First-principles data

According to vdW-DF2, Ru substituting for Ga in chalcopyrite AgGaSe2 [I-42d] (1 in 10) (remark: doubtful: the moment doesn't fit the electron count, so bands are partly filled on this k-mesh) has a total magnetic moment per cell of 0.749 μ_B and a largest local magnetic moment (spin contribution) of 0.527 μ_B.
According to PBEsol+D3, the (100) surface of GaAl2BN4 [I-4] (10.6 Å film) (remark: doubtful: a missing or small moment may come from starting with too little spin, or none) has an IP of 5.80 eV.
At the r²SCAN level, antimony on the palladium site (Sb_Pd) in TaPd2 [Immm] (on 1 of 18 sublattice sites) shows a lattice constant a of 2.844 angstrom, a b-axis lattice constant of 3.936 angstrom, a lattice parameter c of 8.451 angstrom, a ⟨dNN⟩ (dopant site, 12-fold coordination) of 2.867 angstrom and a ΔV_atom/V_atom of 1.502 %.
According to BLYP, Ti4Fe2Ir4Pd2Zn3Ga [Fmm2] (remark: doubtful: it includes the strain energy of another functional's geometry) has an E_mix (ref. Ti2FeIr2PdZn2 and Ti2FeIr2PdGa2, both P-4m2) of -4.331 meV per atom.